Q: What does HSE06 on r2SCAN+rVV10 geometries give for layered hexagonal (held flat) GaN with Zn on 16.7% of the cation sites and Zr on 16.7% of the cation sites (clamped to the wurtzite phase's (0001) plane at -2% biaxial strain, one quasi-random Ga32Zn8Zr8N48 cell) (remark: this method missed its lab check)?
A: The theoretical band gap Eg (counting any defect levels) is 2.62 eV.